First-principles data

| crystal | space group | theory | volume [Å³ per atom] |
|---|---|---|---|
| PmTaO4 | C2/c | r²SCAN | 13.1 |
| K2PbMgI6 | R3 | r2SCAN+rVV10 | 42.5 |
| Mg₂Cd | No. 139 | r²SCAN | 21.6 |
| LaRu₂CP | No. 63 | r²SCAN | 15.6 |